DFT results

## Sc3TiCu4 (No. 123)
HSE results
density of states within about 0.2 eV of the Fermi level: 0.569 states/eV per atom
spin polarisation near the Fermi level: 2.98 %
largest spin moment on one atom: 1.082 μB

## BaNi2P2 (No. 139), (001) in-plane biaxial strain of +3.6%, no out-of-plane cell relaxation
GGA-PBEsol results
density of states within about 0.2 eV of the Fermi level: 0.717 states/eV per atom
energy relative to the unstrained cell: 24.01 meV/atom
mean in-plane stress, positive in tension: 5.757 GPa

## Cr2FeAl (No. 47), under biaxial strain of -2.4% in the (001) plane
r²SCAN results
density of states within about 0.2 eV of the Fermi level: 0.386 states/eV per atom
mean Fermi velocity: 2.837 10⁵ m/s
spin polarisation near the Fermi level: -77.48 %
largest spin moment on one atom: 2.444 μB
energy relative to the unstrained cell: 35.59 meV/atom
mean in-plane stress, positive in tension: -9.747 GPa

## TiRu (No. 62)
GGA-PBEsol results
density of states within about 0.2 eV of the Fermi level: 0.725 states/eV per atom

## Ir7Rh2 (P-31m)
AM05 results
density of states within about 0.2 eV of the Fermi level: 0.993 states/eV per atom

## Mg2La2Pd (No. 139)
HISS results
density of states within about 0.2 eV of the Fermi level: 0.607 states/eV per atom

## Nb2VAu2 (No. 139)
LAK results
density of states within about 0.2 eV of the Fermi level: 0.765 states/eV per atom

## 1T-SiTe2 (P-3m1), +2% uniaxial strain along [11-20], other dimensions held
optB88-vdW results
remark: doubtful
density of states within about 0.2 eV of the Fermi level: 0.504 states/eV per atom

## SrPdAuSi2 (No. 119), uniaxial strain ∥ [110]: -1.2%
r²SCAN+SOC results
density of states within about 0.2 eV of the Fermi level: 0.419 states/eV per atom
energy relative to the unstrained cell: 0.783 meV/atom
uniaxial stress, positive in tension: -1.114 GPa

## Sn2Si3C3 (No. 6), under biaxial strain of +0.5% in the (100) plane
rSCAN results
density of states within about 0.2 eV of the Fermi level: 0.174 states/eV per atom

## Li2CdIn (No. 216)
HSE results
density of states within about 0.2 eV of the Fermi level: 0.226 states/eV per atom
mean Fermi velocity: 12.47 10⁵ m/s

## LaPtIn3 (No. 107), under biaxial strain of -1% in the (001) plane
DFT-LDA results
density of states within about 0.2 eV of the Fermi level: 0.487 states/eV per atom